Q: What does DFT (r2SCAN) give for a freestanding sheet of GeBi2Se4 [R3m] (2L) (remark: doubtful: the k-mesh, or the interpolation on it, may be too coarse)?
A: The E_vac − EF is 4.6 eV.

Q: What does WC give for the (100) surface of Sc3In2N5 [C2/m] (9.2 Å film)?
A: The E_vac − EF is 5.0 eV.

Q: What does WC give for the (0001) facet of hcp Al (thickness t = 7.0 Å)?
A: The E_vac − EF is 3.9 eV.
In experiments on Al (phase not stated), the work function is 4.28 eV (electrode, literature value used for barrier calculation).

Task: estimate the DFT-PBEsol result for a (111)-oriented film of LiAl3 (~12 Å thick, outermost Al replaced by Ga).
Answer: E_vac − EF 4.1 eV

Task: estimate the DFT-PBEsol result for the (110) facet of B1 TiC (thickness t = 12.3 Å).
Answer: E_vac − EF 4.0 eV
In experiments on it, the work function is 3.7 eV ((110) face).

Q: What does DFT-PBEsol give for the (100) surface of SrAu2As2 [P4/nmm] (9.0 Å film)?
A: The E_vac − EF is 4.3 eV.

Task: estimate the revPBE result for the (010) facet of TiPdSi2 [Pmc2_1] (thickness t = 9.5 Å).
Answer: E_vac − EF 4.6 eV

Q: What does DFT-PBEsol give for the (0001) facet of WRu3 [P6_3/mmc] (thickness t = 4.3 Å)?
A: The E_vac − EF is 5.0 eV.

Q: What does DFT-PBEsol give for the (110) facet of Mn2FeNi [P4mm] (thickness t = 3.5 Å)?
A: The E_vac − EF is 4.5 eV.

Task: estimate the DFT (r2SCAN) result for the (10-10) facet of VMoN2 [P-3m1] (thickness t = 4.8 Å).
Answer: E_vac − EF 4.5 eV

Q: What does DFT-PBEsol give for the (010) facet of Sn2PbSi [P2_1/m] (thickness t = 4.4 Å)?
A: The E_vac − EF is 4.1 eV.

Task: estimate the DFT-PBEsol result for the (001) facet of rock salt YAs [Fm-3m] (thickness t = 14.6 Å).
Answer: E_vac − EF 4.1 eV